{"compound": "KLaTi2O6", "space_group": "No. 44", "system": "point defect P_O (site 2 of 3), 1 in 24", "method": "WC", "M_tot per cell [μB]": 1, "largest local magnetic moment (spin contribution) [μB]": 0.653}
{"compound": "pyrite-type SiN2", "system": "point defect Ag_Si, 1 in 16", "method": "DD-r2SCANH", "M_tot per cell [μB]": 1, "largest local magnetic moment (spin contribution) [μB]": 0.347}
{"compound": "MgCd5S2Se4", "space_group": "R3", "system": "neutral Cd vacancy (next to 4 Se), 24-atom cell", "method": "vdW-DF2", "remark": "doubtful: the moment doesn't fit the electron count, so bands are partly filled on this k-mesh", "M_tot per cell [μB]": 1.53, "largest local magnetic moment (spin contribution) [μB]": 0.196}
{"compound": "Cs3IrF6", "space_group": "C2/m", "system": "Ba substituting for Cs (6-fold site), 1 in 9", "method": "DFT-PBEsol", "M_tot per cell [μB]": 1, "largest local magnetic moment (spin contribution) [μB]": 0.607}